Simulation summary

Within r2SCAN meta-GGA, copper vanadium sulfide (CuV2S4) (F-43m) is found to have an opposite-spin valence band edge below the VBM of 0.09 eV and a conduction band edge splitting ΔEc between spin channels of 0.11 eV. Ca2Y3Si3O13 (P63/m) was studied in r2SCAN meta-GGA, where its opposite-spin valence band edge below the VBM equals 0.06 eV and its conduction band edge splitting ΔEc between spin channels equals 5.53 eV. Ce3BiO4Cl4 (Pmm2) was studied in r²SCAN+U, where its opposite-spin valence band edge below the VBM equals 2.39 eV and its conduction band edge splitting ΔEc between spin channels equals 0.41 eV. Ag2Co3F8 (C2/m) was studied in r²SCAN+U, where its opposite-spin valence band edge below the VBM equals 0.16 eV and its conduction band edge splitting ΔEc between spin channels equals 0.15 eV. Within r2SCAN meta-GGA, Fr2MnFe(CN)6 (Fm-3m) is found to have an opposite-spin valence band edge below the VBM of 0.78 eV and a conduction band edge splitting ΔEc between spin channels of 0.88 eV. NiMnSc2O6 (P21/c) was studied in r²SCAN+U, where its opposite-spin valence band edge below the VBM equals 0.51 eV and its conduction band edge splitting ΔEc between spin channels equals 0.65 eV. Within r²SCAN+U, silver plutonium oxide (AgPu4O12) (P-1) is found to have an opposite-spin valence band edge below the VBM of 0.82 eV and a conduction band edge splitting ΔEc between spin channels of 0.14 eV. SnVF4 (Cmmm) was studied in r²SCAN+U, where its opposite-spin valence band edge below the VBM equals 1.84 eV and its conduction band edge splitting ΔEc between spin channels equals 0.03 eV. La2PuTaN5 (Cmc21) was studied in r2SCAN meta-GGA, where its opposite-spin valence band edge below the VBM equals 0.96 eV and its conduction band edge splitting ΔEc between spin channels equals 0.30 eV. Within r²SCAN+U, titanium vanadium fluoride (TiVF6) (R-3) is found to have an opposite-spin valence band edge below the VBM of 4.87 eV and a conduction band edge splitting ΔEc between spin channels of 0.45 eV. gadolinium gallium fluoride (GdGaF6) (R-3) was studied in r2SCAN meta-GGA, where its opposite-spin valence band edge below the VBM equals 0.48 eV and its conduction band edge splitting ΔEc between spin channels equals 0.78 eV. C22H30CuN4O14S2 (P-1) was studied in r²SCAN+rVV10, where its opposite-spin valence band edge below the VBM equals 0.35 eV and its conduction band edge splitting ΔEc between spin channels equals 0.90 eV. Within r2SCAN meta-GGA, SrEuH2Br2 (P4mm) is found to have an opposite-spin valence band edge below the VBM of 3.01 eV and a conduction band edge splitting ΔEc between spin channels of 0.20 eV. Within r²SCAN+rVV10, K2NbBr2Cl4 (C2/m) is found to have an opposite-spin valence band edge below the VBM of 2.28 eV and a conduction band edge splitting ΔEc between spin channels of 0.45 eV. Within r2SCAN meta-GGA, strontium tin fluoride (SrSn2F11) (Cmmm) is found to have an opposite-spin valence band edge below the VBM of 0.00 eV and a conduction band edge splitting ΔEc between spin channels of 3.09 eV. Within r²SCAN+U, ZnMn2GeO6 (R3) is found to have an opposite-spin valence band edge below the VBM of 1.75 eV and a conduction band edge splitting ΔEc between spin channels of 1.03 eV.